DFT results

Compound	System	Theory	Remark	Result
SiO2 on the polar planes of GaN	N atom (bonded to 1 H at 1.01 Å and 3 Ga at 1.93 to 1.95 Å; bonded to the added H; 0.9 Å into the GaN from the interface at the N face (000-1) of GaN) at interstitial H (charge +1; 0.1 Å into the amorphous SiO2 from the interface at the N face (000-1) of GaN) in a stack	r²SCAN ΔSCF on HSE06 geometries	atoms' shifts narrowly missed their lab check; one small model of the interface	defect-induced shift in the N 1s binding energy of the same atom 0.65 eV
wurtzite aluminum nitride	(Zn_Al–Ga_Al) defect complex, charge -1, atom: N with 2 Al at 1.84 Å, 1 Ga at 1.91 Å and 1 Zn at 2.01 Å, 1.9 Å from the defect	r²SCAN ΔSCF	such values missed their lab check	N 1s core-level binding energy shift from the defect-free crystal -0.95 eV; N 1s initial-state CLS vs. defect-free bulk -0.68 eV; core-hole screening component of the nitrogen 1s XPS chemical shift vs. the defect-free crystal -0.27 eV